Calculated properties

crystal  case  functional  remark  result
bare α-Al2O3(0001)  ordered monolayer of the carboxylic acid C13H10O2 (R-COOH → RCOO* + H*, R = biphenyl-4-yl, H* on a surface anion), 3.41 molecules per nm², 2 per cell  BEEF-vdW on rev-vdW-DF2 geometries  this kind of calculation missed its lab check; such changes were mostly too negative  change in work function on coating (the step in the vacuum level, with no band bending) -1.26 eV
α-quartz SiO$_2$(0001) slab with a geminal hydroxyl coverage of 9.7 OH/nm²  ordered monolayer of the silanetriol C4H12O3Si (O-H* + R-Si(OH)3 → O-Si(OH)2R* + H2O, R = butyl), molecular coverage 3.25 nm⁻², 2 per periodic cell  rev-vdW-DF2  this kind of calculation missed its lab check; such changes were mostly too negative; the silanes aren't cross-linked; includes a rearrangement of the surface  change in work function on coating (the step in the vacuum level, with no band bending) -0.31 eV
bare Cu2O(111)  ordered monolayer of the thiol C6H5F9S (R-SH → RS* + H*, R = 1H,1H,2H,2H-perfluorohexyl, H* on a surface anion), 2.15 molecules per nm², 2 per cell  rev-vdW-DF2  this kind of calculation missed its lab check; such changes were mostly too negative; a non-stoichiometric surface may be more stable; includes a rearrangement of the surface  change in work function on coating (the step in the vacuum level, with no band bending) -0.24 eV
bare (110)-oriented tantalum surface  ordered monolayer of the phosphonic acid C12H27O3P (R-PO(OH)2 → RPO3H* + ½ H2, R = dodecyl), molecular coverage 4.35 nm⁻², 1 per periodic cell  BEEF-vdW on rev-vdW-DF2 geometries  this kind of calculation missed its lab check; such changes were mostly too negative  change in work function on coating -2.39 eV
Ge(100)-(2×1), with one H on each dimer atom  ordered monolayer of the alkene C14H28 (Ge-H* + R-CH=CH2 → Ge-CH2CH2R*, R = dodecyl), 3.13 molecules per nm², 1 per cell  r2SCAN+rVV10 on rev-vdW-DF2 geometries  this kind of calculation missed its lab check; such changes were mostly too negative  change in work function on coating (the step in the vacuum level, with no band bending) -0.68 eV
bare anatase TiO2(101)  ordered monolayer of the thiol C12H23F3S (R-SH → RS* + H*, R = 12,12,12-trifluorododecyl, H* on a surface anion), 2.58 molecules per nm², 1 per cell  optB88-vdW on rev-vdW-DF2 geometries  this kind of calculation missed its lab check; such changes were mostly too negative; protons moved, so the layer isn't quite the equation's product  change in work function on coating (the step in the vacuum level, with no band bending) -0.65 eV
bare (111)-oriented gold surface  ordered monolayer of the phosphonic acid C10H6F17O3P (R-PO(OH)2 → RPO3H* + ½ H2, R = 1H,1H,2H,2H-perfluorodecyl), molecular coverage 2.75 nm⁻², 1 per periodic cell  rev-vdW-DF2  this kind of calculation missed its lab check; such changes were mostly too negative; without the herringbone reconstruction  change in work function on coating 0.79 eV
bare (110)-oriented tungsten surface  ordered monolayer of the carboxylic acid C11H5F17O2 (R-COOH → RCOO* + ½ H2, R = 1H,1H,2H,2H-perfluorodecyl), molecular coverage 3.54 nm⁻², 1 per periodic cell  r2SCAN+rVV10 on rev-vdW-DF2 geometries  this kind of calculation missed its lab check; such changes were mostly too negative; a carboxylate has bent over, and binds through its carbon too  change in work function on coating 0.70 eV
bare (111)-oriented copper surface  ordered monolayer of the alkyne C14H26 (R-C≡CH → RCC* + ½ H2, R = dodecyl), molecular coverage 4.55 nm⁻², 1 per periodic cell  BEEF-vdW on rev-vdW-DF2 geometries  this kind of calculation missed its lab check; such changes were mostly too negative  change in work function on coating -1.88 eV
clean monoclinic HfO$_2$(-111)  ordered monolayer of the alcohol C4H10O (R-OH → RO* + H*, R = butyl, H* on a surface anion), molecular coverage 2.29 nm⁻², 1 per periodic cell  optB88-vdW on rev-vdW-DF2 geometries  this kind of calculation missed its lab check; such changes were mostly too negative  change in work function on coating (the step in the vacuum level, with no band bending) -0.70 eV
bare (111)-oriented silver surface  ordered monolayer of the phosphonic acid C12H27O3P (R-PO(OH)2 → RPO3H* + ½ H2, R = dodecyl), molecular coverage 4.63 nm⁻², 1 per periodic cell  BEEF-vdW on rev-vdW-DF2 geometries  this kind of calculation missed its lab check; such changes were mostly too negative  change in work function on coating -0.57 eV
bare monoclinic ZrO2(-111)  ordered monolayer of the phosphonic acid C18H39O3P (R-PO(OH)2 → RPO3H* + H*, R = octadecyl, H* on a surface anion), 2.25 molecules per nm², 1 per cell  r2SCAN+rVV10 on rev-vdW-DF2 geometries  this kind of calculation missed its lab check; such changes were mostly too negative; protons moved, so the layer isn't quite the equation's product  change in work function on coating (the step in the vacuum level, with no band bending) -1.02 eV
bare Pt(111)  ordered monolayer of the thiol C6H6S (R-SH → RS* + ½ H2, R = phenyl), 4.28 molecules per nm², 2 per cell  BEEF-vdW on rev-vdW-DF2 geometries  this kind of calculation missed its lab check; such changes were mostly too negative  change in work function on coating -2.05 eV
clean monoclinic WO$_3$(001)  ordered monolayer of the phosphonic acid C12H27O3P (R-PO(OH)2 → RPO3H* + H*, R = dodecyl, H* on a surface anion), molecular coverage 3.69 nm⁻², 2 per periodic cell  rev-vdW-DF2  this kind of calculation missed its lab check; such changes were mostly too negative; protons moved, so the layer isn't quite the equation's product  change in work function on coating (the step in the vacuum level, with no band bending) -2.03 eV
bare (0001)-oriented cobalt surface  ordered monolayer of the phosphonic acid C12H27O3P (R-PO(OH)2 → RPO3* + H2, R = dodecyl), molecular coverage 3.81 nm⁻², 1 per periodic cell  BEEF-vdW on rev-vdW-DF2 geometries  this kind of calculation missed its lab check; such changes were mostly too negative  change in work function on coating -0.63 eV
β-Si3N4(0001) with 6.0 OH and 6.0 NH per nm²  ordered monolayer of the silanetriol C2H8O3Si (O-H* + R-Si(OH)3 → O-Si(OH)2R* + H2O, R = ethyl), 4 molecules per nm², 2 per cell  BEEF-vdW on rev-vdW-DF2 geometries  this kind of calculation missed its lab check; such changes were mostly too negative; the silanes aren't cross-linked  change in work function on coating (the step in the vacuum level, with no band bending) -1.64 eV